Calculated properties

Cu [Fm-3m], under a constant hydrostatic pressure of 8 GPa, in tension along [100], other stresses relaxed, stress and strain counted from the hydrostatic state by r2SCAN (remark: past the first instability in r2SCAN) -> min. Cu-Cu distance at max. stress (neighbors defined at zero strain) 2.32 angstrom, longest Cu–Cu bond length at peak stress (bonds as defined in the unstrained crystal) 2.96 angstrom